DFT results

formula  symmetry  system  theory  remark  ¹⁸³W anisotropic HFCC (A∥ − A_iso)/2 [MHz]
ordered Hf0.5Zr0.5O2  Pc, #7  nearest-neighbor W(Hf)–Al(Hf) pair, polar orthorhombic phase, Hf and Zr in alternate (001) planes, charge -1, spin 1, about C1 symmetry, nucleus: W with 7 O at 1.98 to 2.31 Å, part of the defect and with the most spin  HSE06 hybrid DFT  transition-metal guests' couplings missed their lab check; the orbital term is left out, and may be large; the isotropic part lacks core polarization; in a test radical the isotropic part was over 25% off the all-electron value  10.1